{"formula": "InAs", "sg": "F-43m", "case": "in shear on (001) along [100], other stresses relaxed", "xc": "r2SCAN", "d_min(In–As) at peak stress (neighbor pairs of the unstrained lattice) [Å]": 2.63, "length of the longest original In–As bond at the stress maximum [Å]": 2.78}